Within r2SCAN on r2SCAN+rVV10 geometries, a surface Y atom (bonded to 6 O, and to S of the adsorbate; 1.5 Å below the adsorbate-free surface's top heavy atom) beside reacted EtSH (split into C2H5S (on Y) and H (on O)) on hydroxylated bixbyite Y2O3(111), with 3.1 bridging OH per nm² (coverage 0.52 per nm²) (remark: other products may be lower) is found to have a Q_Bader of Y (ground state) of 2.21 e and a Bader charge on core-ionised Y, counting the hole's positive charge of 2.49 e.